Relaxed structures from a DFT study of Ag on Zn's site next to In on Zn's site in ZnO (P63mc)

They can include metastable forms, forms that only their symmetry keeps from distorting, and reference structures, such as a clean host or a free molecule. Many lattices were held, and may come from another functional. Learned potentials proposed many of the starting structures, and made any amorphous part.

A supercell with the defect (1 Ag, 1 In, 70 O and 68 Zn atoms, charge +1, net moment 1 μB), relaxed in HSE06:
140
Lattice="0 11.2078 -5.2115 8.0885 -8.4059 -5.2115 -8.0885 -8.4059 -5.2115" pbc="T T T"
O 0.002 -9.353 -13.669
O 0.009 -3.736 -13.652
Zn -1.585 -4.71 -13.065
Zn -3.258 -1.809 -13.07
Zn 0.02 -7.492 -13.035
Zn 1.632 -4.667 -13.027
Zn -0.008 -1.868 -13.031
Zn 3.238 -1.869 -13.032
O 0.014 -13.076 -11.059
O -1.597 -10.296 -11.064
O 1.646 -10.307 -11.052
O 0.071 -7.55 -11.063
O -3.172 -7.538 -11.089
O -1.437 -4.878 -11.084
O 1.661 -4.69 -11.051
O 3.222 -1.876 -11.055
O -3.311 -1.57 -11.095
O -4.887 1.012 -11.063
O -1.61 0.99 -11.061
O 3.253 -7.485 -11.042
O -0.038 -1.887 -11.049
O 1.614 0.928 -11.033
O 4.845 0.931 -11.044
Ag -2.927 -3.531 -10.578
Zn 6.469 1.87 -10.456
Zn -0.002 -14.93 -10.416
Zn -1.603 -12.159 -10.433
Zn 1.632 -12.161 -10.411
Zn 0.034 -9.4 -10.417
Zn -1.519 -6.677 -10.389
Zn 1.644 -6.554 -10.42
Zn 0.066 -3.757 -10.422
Zn 3.262 -3.74 -10.424
Zn 1.601 -0.953 -10.444
Zn -1.599 -0.854 -10.415
Zn 4.841 -0.946 -10.445
Zn -4.959 -0.831 -10.393
Zn -6.5 1.905 -10.411
Zn -3.247 1.874 -10.414
Zn 0.007 1.895 -10.427
Zn 3.232 1.861 -10.419
O -1.614 -12.131 -8.455
O -3.241 -9.338 -8.459
O -6.455 -3.738 -8.463
O 0.006 -3.749 -8.456
O 1.604 -0.955 -8.462
O 4.855 -0.962 -8.462
O 6.491 1.842 -8.475
O 1.6 4.699 -8.476
O 1.613 -12.148 -8.435
O 0.007 -9.35 -8.443
O 3.232 -9.34 -8.431
O -1.616 -6.566 -8.438
O -4.84 -6.53 -8.415
O 1.627 -6.546 -8.441
O 4.855 -6.539 -8.434
O -3.191 -3.713 -8.416
O 3.246 -3.742 -8.447
O 6.481 -3.748 -8.45
O -4.868 -0.921 -8.432
O -1.618 -0.917 -8.449
O -6.471 1.873 -8.441
O -3.24 1.871 -8.443
O -0.008 1.883 -8.447
O 3.241 1.856 -8.408
O -4.847 4.673 -8.445
O -1.617 4.674 -8.442
O 4.885 4.693 -8.412
Zn 1.584 0.909 -7.89
Zn 4.889 0.9 -7.899
Zn 3.22 3.773 -7.91
Zn -4.866 -10.262 -7.816
Zn -1.615 -10.268 -7.82
Zn 1.623 -10.282 -7.806
Zn 4.852 -10.273 -7.817
Zn -3.204 -7.501 -7.771
Zn 0.022 -7.488 -7.813
Zn 3.245 -7.476 -7.802
Zn -1.593 -4.692 -7.816
Zn 1.629 -4.676 -7.833
Zn 4.862 -4.672 -7.817
Zn -4.831 -4.612 -7.81
Zn -6.474 -1.871 -7.811
Zn -0.019 -1.883 -7.833
Zn 3.228 -1.876 -7.84
Zn 6.48 -1.883 -7.833
Zn -3.239 -1.832 -7.813
Zn -4.854 0.948 -7.801
Zn -1.626 0.949 -7.815
Zn -3.231 3.739 -7.817
Zn 0.003 3.751 -7.819
Zn -1.622 6.542 -7.826
Zn 1.604 6.561 -7.835
O 1.613 -4.659 -5.859
O -0.026 -1.883 -5.856
O 3.227 -1.859 -5.858
O 1.556 0.888 -5.873
O 3.136 3.775 -5.943
O 1.587 6.579 -5.859
O -0.001 9.354 -5.854
O -3.234 -7.463 -5.824
O 0.004 -7.458 -5.845
O 3.245 -7.473 -5.81
O 6.474 -7.462 -5.834
O -6.473 -7.443 -5.834
O -4.838 -4.67 -5.85
O -1.62 -4.68 -5.845
O 4.854 -4.668 -5.834
O -3.236 -1.869 -5.839
O -1.631 0.927 -5.841
O -3.222 3.728 -5.841
O -0.003 3.739 -5.842
O -1.629 6.537 -5.849
In 3.247 1.882 -5.265
Zn -4.847 -6.529 -5.205
Zn -1.612 -6.537 -5.201
Zn 1.615 -6.519 -5.238
Zn 4.864 -6.528 -5.207
Zn -3.225 -3.732 -5.212
Zn -0.01 -3.747 -5.221
Zn 3.226 -3.735 -5.24
Zn 1.584 -0.997 -5.219
Zn 4.873 -1.022 -5.214
Zn -4.849 -0.941 -5.2
Zn -1.628 -0.936 -5.207
Zn -3.239 1.869 -5.201
Zn -0.056 1.884 -5.216
Zn -1.62 4.674 -5.216
Zn 1.584 4.735 -5.224
Zn -0.034 7.493 -5.221
O 3.21 -3.709 -3.267
O 1.613 -0.915 -3.253
O -3.239 -3.731 -3.235
O -0.013 -3.722 -3.248
O -1.621 -0.925 -3.229
O 0.009 1.871 -3.245
Zn -0.004 -1.863 -2.617
Zn -1.616 0.94 -2.605
Zn 1.588 0.924 -2.575
Zn 0.014 3.739 -2.612
